Simulation summary

crystal & symmetry & functional & result & experiment \\
\hline
VCsO₃ & Pm3̄m, No. 221 & r2SCAN+rVV10 & calculated band gap 0.06 eV & VCsO3 (Pbcm): optical gap = 3.37 eV (powder, indirect transition, Tauc plot) \\
LuSeF & P6₃/mmc, No. 194 & r2SCAN meta-GGA & density 7.49 g/cm³; energy above competing phases 45 meV/atom; cohesive energy 5.65 eV/atom & - \\
half-Heusler AlLiSi & - & r2SCAN meta-GGA & density 1.99 g/cm³; energy above competing phases -102 meV/atom; cohesive energy 3.53 eV/atom & - \\
Zr₂I₃Br₃ & P6̄2m, No. 189 & HSE06 hybrid DFT & calculated band gap 0.96 eV & - \\